At the r2SCAN+rVV10 level, a free-standing (0001) film of 2 cation layers cut from hexagonal (P-3m1) La2O3 (indexed on a 3.9 × 3.9 × 6.1 Å cell, bare) (remark: not checked against measurements) shows a surface stress along the cell's 3.93 Å edge (positive if tensile) of 2.96 N/m, a surface stress perpendicular to the cell's 3.93 Å edge (positive if tensile) of 2.96 N/m and a magnitude of the shear surface stress along the cell's 3.93 Å edge of 0.00 N/m.